Crystal  Space group  Theory  Result
CaYS2  P4/mmm  r2SCAN  elastic constant C13 22.66 GPa; elastic constant C33 197.8 GPa; elastic constant C44 39.82 GPa; Poisson's ratio (Hill average) 0.229; longitudinal speed of sound in a polycrystal 6.431 km/s; transverse speed of sound in a polycrystal 3.811 km/s
FrGaO2  I-42d  TASK  hole mass (harmonic mean over directions) 2.191 m_e